DFT results

formula	symmetry	case	theory	remark	result
orthorhombic TiSi2	Cmcm, No. 63	bound O–vacancy pair, with the vacancy on the Ti site,, O coordinated by 3 Si, vacancy formation energy included, O referenced to O2 gas and removed Ti to elemental Ti	PBEsol on rescaled r2SCAN geometries	not checked against measurements	solution energy without ZPE correction 1.20 eV; zero-point-corrected dissolution energy (zero-point term from r²SCAN) 1.24 eV
amorphous C96H54 (a-C:H, [H] = 36 at.%)	-	one Cl2 molecule, lowest-energy solute site in one amorphous cell, centred 2.29 Å from the nearest atom of the solute-free host, minimum solute–host separation r(Cl–H) = 2.06 Å	r2SCAN+rVV10	not checked against measurements; the glass is a bond-switching model; for the intact gas, which may also react with the glass	solution energy E_sol (gas-phase reference, negative = bound) 0.64 eV; change in zero-point energy on dissolution 0.05 eV
low-k organosilicate glass (SiCOH) with a 2:3 CH3:Si ratio (Si27C18O45H54 supercell)	-	one Xe atom, lowest-energy solute site in one amorphous cell, centred 2.69 Å from the nearest atom of the solute-free host, minimum solute–host separation r(Xe–H) = 2.98 Å	r2SCAN on r2SCAN+rVV10 geometries	not checked against measurements; the glass is a bond-switching model	solution energy E_sol (gas-phase reference, negative = bound) 0.12 eV
cubic HfN	Fm-3m, No. 225	substitutional Mn impurity at the N site, chemical potentials bounded by the elemental phases or spontaneous vacancy formation, competing compounds not considered	RPBE on r2SCAN geometries	not checked against measurements	solution energy of Mn under Hf-rich conditions, relative to bulk Mn 4.01 eV; solution energy of Mn under N-rich conditions, relative to bulk Mn 4.78 eV
tetragonal Al3Ti	I4/mmm, No. 139	substitutional Fe impurity at the Ti site	RPBE on r2SCAN geometries	not checked against measurements	Fe impurity formation energy, referenced to bulk Fe and bulk Ti 1.18 eV
tetragonal AlTi	P4/mmm, No. 123	bound H–vacancy pair, with the vacancy on the Al site,, H coordinated by 4 Ti, vacancy formation energy included, H referenced to H2 gas and removed Al to elemental Al	PBEsol on rescaled r2SCAN geometries	not checked against measurements; run without spin, though r2SCAN would give the crystal moments	solution energy without ZPE correction 2.00 eV; zero-point-corrected dissolution energy (zero-point term from r²SCAN) 2.04 eV
cubic AlCo	Pm-3m, No. 221	interstitial O, O absorbed from O2 gas into its preferred site, coordinated to 2 Co and 4 Al	PBEsol on rescaled r2SCAN geometries	not checked against measurements; run without spin, though r2SCAN would give the crystal moments	solution energy without ZPE correction -0.10 eV; zero-point-corrected dissolution energy (zero-point term from r²SCAN) -0.08 eV
tetragonal Al2Cu	I4/mcm, No. 140	substitutional In impurity at the Al site	PBEsol on r2SCAN geometries	not checked against measurements	In impurity formation energy, referenced to bulk In and bulk Al 0.60 eV
hexagonal WC	P-6m2, No. 187	interstitial Na	PBEsol on r2SCAN geometries	not checked against measurements	E_sol(Na) vs. bulk Na 11.62 eV
Co_i in amorphous Al2O3	-	charge q = -1, E_F − E_VBM = E_g/2, mean of the per-cell minimum-energy sites	PBEsol on r2SCAN geometries	not checked against measurements; a learned potential made the glass; the glass settled further in some cells	incorporation energy with respect to bulk Co 4.75 eV; E_sol (ref. free Co atom) -1.07 eV
cubic AlRh	Pm-3m, No. 221	interstitial B, lowest-energy site, B coordinated by 2 Rh and 4 Al, B from B2H6 with H2 as by-product	PBEsol on rescaled r2SCAN geometries	not checked against measurements	solution energy without ZPE correction 3.93 eV; zero-point-corrected dissolution energy (zero-point term from r²SCAN) 3.62 eV
cubic TaC	Fm-3m, No. 225	interstitial H, most favorable position, H 1-fold coordinated by C, with respect to H in gaseous H2	PBEsol on rescaled r2SCAN geometries	not checked against measurements	solution energy without ZPE correction 2.04 eV; zero-point-corrected dissolution energy (zero-point term from r²SCAN) 2.20 eV
cubic Ni3Si	Pm-3m, No. 221	interstitial H, most favorable position, H 6-fold coordinated by Ni, with respect to H in gaseous H2	r2SCAN+rVV10 on rescaled r2SCAN geometries	not checked against measurements	solution energy without ZPE correction -0.15 eV; zero-point-corrected dissolution energy (zero-point term from r²SCAN) -0.10 eV
cubic Rh	Fm-3m, No. 225	I–vacancy complex, I neighboring 12 Rh, incl. vacancy formation, μ_I from I2(g)	RPBE on rescaled r2SCAN geometries	not checked against measurements	solution energy without ZPE correction 2.62 eV; zero-point-corrected dissolution energy (zero-point term from r²SCAN) 2.64 eV
a-Si:H (10% H, H12Si108 cell)	-	one Ar atom, lowest-energy solute site in one amorphous cell, centred 2.31 Å from the nearest atom of the solute-free host, minimum solute–host separation r(Ar–H) = 2.47 Å	rev-vdW-DF2 on r2SCAN+rVV10 geometries	not checked against measurements; a learned potential made the glass	solution energy E_sol (gas-phase reference, negative = bound) 0.11 eV
amorphous Si4O5N2	-	one Kr atom, at one cell's lowest site, centred 2.63 Å from the nearest atom of the undisturbed glass, closest contact Kr to O 2.85 Å	PBE0-D3(BJ) on r2SCAN+rVV10 geometries	not checked against measurements; a learned potential made the glass	solution energy E_sol (gas-phase reference, negative = bound) 0.17 eV